1. FeNiZn2 (space group No. 123): PET-OMat-S (machine-learned potential) volume 12.4 Å³/atom
2. CuAg3Zn2Si2S8 (space group No. 5): HSE06 volume 20.3 Å³/atom
3. Rb2LiRhH6 (space group P-3m1): r2SCAN volume 15.1 Å³/atom
4. YScSb (space group No. 129): r2SCAN volume 25.6 Å³/atom
5. LiAgHgBr4 (space group No. 82): r2SCAN volume 30.7 Å³/atom
6. Co3AgPd2Sb6 (space group R-3): GAM volume 19.7 Å³/atom
7. MnFeAu4Pd3 (space group Cm): r2SCAN volume 15.8 Å³/atom
8. Co4Pd2Ni (space group No. 160): PBEsol volume 11.8 Å³/atom